Simulation summary

OFR2 gives BeCd$_{2}$Zn$_{5}$Te$_{8}$ (R3m, #160) (remark: doubtful: it includes the strain energy of another functional's geometry) a ΔH$_{f}$ of -0.45 eV atom⁻¹.
PET-OMat-S (machine-learned potential) gives Ti$_{4}$FeS$_{4}$ (I4/m, #87) a cell volume per atom of 15.9 Å³ per atom.
HSE06 predicts that InAl$_{3}$AsSb$_{3}$ (Amm2, #38) has a computed band gap of 1.02 eV.
HSE06 predicts that CsYSe2 (R-3m) has a computed band gap of 2.71 eV.
SevenNet-0 (machine-learned potential) predicts that Hf2SnN MAX phase (P63/mmc) has an elastic modulus C$_{44}$ of 44.98 GPa, a Poisson's ratio ν$_{H}$ in the Hill approximation of 0.354, a longitudinal sound speed in the polycrystalline material of 4.088 km s⁻¹, a shear sound speed (polycrystalline) of 1.941 km s⁻¹ and a θ$_{D}$ from the mean sound velocity of 253.4 K.
PET-MAD-S 1.6 (machine-learned potential) gives MgZr3C (Pm-3m) (remark: without LO-TO splitting) a maximum zone-center phonon frequency (no LO-TO splitting) of 537 cm^-1.
PBEsol gives LuB$_{2}$C$_{2}$ (P4/mbm, #127) a ΔH$_{f}$ of -0.44 eV atom⁻¹.
HSE06+D3(BJ) predicts that Sn$_{4}$ZrS$_{4}$Se$_{6}$ (P3m1, #156) has a computed lowest direct band-gap energy E$_{dir}$ of 1.757 eV.
r²SCAN+D3(BJ) gives BiSbTe$_{5}$ (Cm, #8) (-3% [010] uniaxial strain, lateral dimensions fixed) a strain energy E$_{s}$ of 7.231 meV per atom and a uniaxial stress σ (positive in tension) of -2.136 GPa.
r²SCAN+D3(BJ) gives Al$_{2}$PbBr$_{6}$ (R3, #146) (with the lattice vectors of Ga$_{2}$PbBr$_{6}$) a lowest optical phonon frequency at Γ (imaginary shown as negative) of 27.96 cm^-1.
r2SCAN predicts that YPtP2 (I-4m2) has a ΔH$_{f}$ of -1.21 eV atom⁻¹.
WC predicts that InAlO$_{3}$ (P6$_{3}$/mmc, #194) has a cell volume per atom of 11.1 Å³ per atom.